Within r2SCAN, B on C's site next to Ge on Si's site in 4H-SiC in P63mc (in its lowest form at each charge) (remark: the spin is unsure; not checked against measurements) is found to have a V_rel (q = +1, EF = VBM) of 7.4 Å³, a relaxation volume ΔV_rel of the +1 charge state, Fermi energy at the conduction band edge of 7.8 Å³, a change in formation energy per unit tensile biaxial strain in the (001) plane for charge state +1 with the Fermi level at the valence band maximum of -150 meV/%, a strain derivative of the defect formation energy for uniaxial stress along [100] (tensile strain positive), charge state +1, EF at the VBM, minimum over defect orientations of -67 meV/% and a max ∂E_form/∂ε for [100] uniaxial stress, tension positive, maximum taken over orientations, charge state q = +1, εF = VBM of -56 meV/%.

Mg on Hf's site next to Zr on Hf's site in HfO2 in Pca21 (in its lowest form at each charge) was studied in r2SCAN (remark: not checked against measurements), where its V_rel (q = 0) equals 3.2 Å³, its slope of the defect formation energy versus biaxial strain in the (001) plane (tensile positive) for charge state 0 equals 14 meV/% and its dE_f/dε (uniaxial stress ∥ [100], tensile ε > 0, q = 0) equals 54 meV/%.